First-principles data

Within PBEsol (partly with r²SCAN force constants) + T-matrix, B in an interstitial position (B_{i}) in InP (in the q = +1 charge state) (remark: not checked against measurements; the defect's scattering is probably a little low; a charged defect's resonance can depend on the cell's size) is found to have a lowest resonant phonon-scattering frequency (sharp or broad, from the scattering phase shifts) of 1.3 THz.
A substitutional Pb impurity at the Al site (Pb_{Al}) in alpha-Al2O3 (R-3c, no. 167) (in the q = +1 charge state) was studied in PBEsol (partly with r²SCAN force constants) + T-matrix (remark: not checked against measurements; the defect's scattering is probably a little low; a charged defect's resonance can depend on the cell's size), where its lowest resonant phonon-scattering frequency (sharp or broad, from the scattering phase shifts) equals 3.1 THz.
Within r²SCAN + T-matrix, a substitutional Au impurity at the Hf site (Au_{Hf}) in monoclinic HfO2 (q = -3, Au displaced from the lattice site on relaxation, similar to a vacancy–interstitial complex) (remark: not checked against measurements; the defect's scattering is probably a little low; a charged defect's resonance can depend on the cell's size; the host's anharmonic force constants fit less well than usual) is found to have a lowest resonant phonon-scattering frequency (sharp or broad, from the scattering phase shifts) of 1.7 THz.
Within HSE06 (partly with r²SCAN force constants) + T-matrix, a substitutional Fe impurity at the In site (Fe_{In}) in GaInO4Zn (R3m, no. 160) (ordered cell, defect charge +2, 2S = 3) (remark: not checked against measurements; the defect's scattering is probably a little low; a charged defect's resonance can depend on the cell's size; leaves out scattering by the defect's spin or reorientation; the change in the bonds probably reaches beyond the atoms calculated; the real, disordered material conducts heat much less well) is found to have a lowest resonant phonon-scattering frequency (sharp or broad, from the scattering phase shifts) of 2.5 THz.
Interstitial N in zinc-blende GaAs (F-43m) (charge -1) was studied in HSE06 (partly with r²SCAN force constants) + T-matrix (remark: not checked against measurements; the defect's scattering is probably a little low; a charged defect's resonance can depend on the cell's size; from a small supercell, whose images affect the defect strongly; rough, as an atom is too loosely held to be harmonic), where its lowest resonant phonon-scattering frequency (sharp or broad, from the scattering phase shifts) equals 1.5 THz.
Within r²SCAN + T-matrix, W on Sn's site in rutile SnO2 (P42/mnm) (charge +2) (remark: not checked against measurements; the defect's scattering is probably a little low; a charged defect's resonance can depend on the cell's size; the change in the bonds probably reaches beyond the atoms calculated) is found to have a lowest resonant phonon-scattering frequency (sharp or broad, from the scattering phase shifts) of 2.2 THz.
Co on C's site in 4H-SiC (P63mc) (4H polytype, quasi-cubic (k) C site, charge +1, Co relaxed off the site, like an interstitial beside a vacancy) was studied in PBEsol (partly with r²SCAN force constants) + T-matrix (remark: not checked against measurements; the defect's scattering is probably a little low; a charged defect's resonance can depend on the cell's size; from a small supercell, whose images affect the defect strongly; rough, as a distortion around the defect is nearly unstable), where its lowest resonant phonon-scattering frequency (sharp or broad, from the scattering phase shifts) equals 2.6 THz.
Within PBEsol (partly with r²SCAN force constants) + T-matrix, Co in an interstitial position (Co_{i}) in Si (+1 charge state with 2 unpaired e⁻) (remark: not checked against measurements; leaves out scattering by the defect's spin or reorientation; sensitive to a small gap between the defect's levels) is found to have a lowest resonant phonon-scattering frequency (sharp or broad, from the scattering phase shifts) of 3.1 THz.
A substitutional Au impurity at the Ga site (Au_{Ga}) in GaN (+1 charge state with 3 unpaired e⁻) was studied in PBEsol (partly with r²SCAN force constants) + T-matrix (remark: not checked against measurements; the defect's scattering is probably a little low; a charged defect's resonance can depend on the cell's size; leaves out scattering by the defect's spin or reorientation; from a small supercell, whose images affect the defect strongly), where its lowest resonant phonon-scattering frequency (sharp or broad, from the scattering phase shifts) equals 2.0 THz.
Within HSE06 (partly with r²SCAN force constants) + T-matrix, a substitutional Cr impurity at the Al site (Cr_{Al}) in AlN (-1 charge state with 4 unpaired e⁻) (remark: not checked against measurements; the defect's scattering is probably a little low; a charged defect's resonance can depend on the cell's size; leaves out scattering by the defect's spin or reorientation) is found to have a lowest resonant phonon-scattering frequency (sharp or broad, from the scattering phase shifts) of 4.0 THz.
Within HSE06 (partly with r²SCAN force constants) + T-matrix, a substitutional H impurity at the N site (H_{N}) in InN (in the q = +2 charge state) (remark: not checked against measurements; the defect's scattering is probably a little low; a charged defect's resonance can depend on the cell's size; rough, as an atom is too loosely held to be harmonic) is found to have a lowest resonant phonon-scattering frequency (sharp or broad, from the scattering phase shifts) of 1.5 THz.
Within HSE06 (partly with r²SCAN force constants) + T-matrix, a substitutional Cu impurity at the In site (Cu_{In}) in cubic In2O3 (S6 In site, q = 0, 2 unpaired spins) (remark: not checked against measurements; leaves out scattering by the defect's spin or reorientation) is found to have a lowest resonant phonon-scattering frequency (sharp or broad, from the scattering phase shifts) of 4.7 THz.
Within r²SCAN + T-matrix, a substitutional W impurity at the B site (W_{B}) in zinc-blende BP (+1 charge state with 2 unpaired e⁻) (remark: not checked against measurements; leaves out scattering by the defect's spin or reorientation) is found to have a lowest resonant phonon-scattering frequency (sharp or broad, from the scattering phase shifts) of 2.8 THz.
A substitutional C impurity at the Ga site (C_{Ga}) in GaSb (in the q = +1 charge state) was studied in r²SCAN + T-matrix (remark: not checked against measurements; the defect's scattering is probably a little low; a charged defect's resonance can depend on the cell's size), where its lowest resonant phonon-scattering frequency (sharp or broad, from the scattering phase shifts) equals 2.7 THz.
Within HSE06 (partly with r²SCAN force constants) + T-matrix, Rh on Si's site in zinc-blende GeSi (F-43m) (ordered model, neutral, 1 unpaired electron) (remark: not checked against measurements; leaves out scattering by the defect's spin or reorientation; rough, as its electronic state depends on the k-points; the real, disordered material conducts heat much less well) is found to have a lowest resonant phonon-scattering frequency (sharp or broad, from the scattering phase shifts) of 1.2 THz.
F on P's site in zinc-blende GaP (F-43m) (neutral, F relaxed off the site, like an interstitial beside a vacancy) was studied in r²SCAN + T-matrix (remark: not checked against measurements), where its lowest resonant phonon-scattering frequency (sharp or broad, from the scattering phase shifts) equals 2.2 THz.